Computed values

thermal ALD of Rh on the Rh(211) surface from alternating pulses of [RhCl(PF₃)₂]2 and H₂, doses: 10 Pa for 2 s then 100 Pa for 10 s, with 5 s purges by a mean-field microkinetic model on rev-vdW-DF2 (worse than guessing on published processes) (remark: this model missed its lab check; every site acts as a step edge in the model; unlimited, CVD-like growth from an endless supply of gas) -> net growth per cycle (GPC) of Rh at 400 °C 33 atoms/nm²